DFT results

Calculations on the band of the bend of OH bonded to Hf (the lower in wavenumber of 2 such; one mode per cell) at the reacting site after the step O-Hf(C5H5)(OH)2* + H2O → O-Hf(OH)3* + CpH (earlier: HfCp(NMe2)3 binds at O-H and loses NMe2 as HNMe2, then H2O replaces the grafted group's NMe2 with OH, releasing HNMe2 (twice)) on α-cristobalite SiO2(101) with 4.9 single silanols per nm² (1.6 nm² cell) with rev-vdW-DF2 (remark: such values missed their lab check in r2SCAN+rVV10; the product may have lower forms) yield an ω_harm of 535 cm-1.